Antisite S on the Ge sublattice (S(Ge)) in tetragonal germanium(IV) sulfide (GeS2) (space group P42/nmc) (defect formation energy minimized over growth conditions) was studied in r²SCAN+rVV10 with HSE06 band edges, where its formation energy with Fermi level at valence band top (charge +2) equals 1.67 eV, its formation energy with Fermi level at valence band top (charge +1) equals 1.71 eV, its formation energy with Fermi level at valence band top (charge 0) equals 2.44 eV, its formation energy with Fermi level at valence band top (charge -1) equals 3.74 eV and its formation energy with Fermi level at valence band top (charge -2) equals 5.40 eV.